[HISS] L12 TaCo3 (space group Pm-3m, cubic), As_Co center, 1-in-24 replacement: DOS near E_F (about ±0.4 eV) = 0.324 states/eV per atom
[DFT (PBEsol)] RbScTl2Cl6 (space group R3): relative permittivity ε_r (electronic contribution, averaged over directions) = 3.335, zero-frequency electronic refractive index (directional average) = 1.826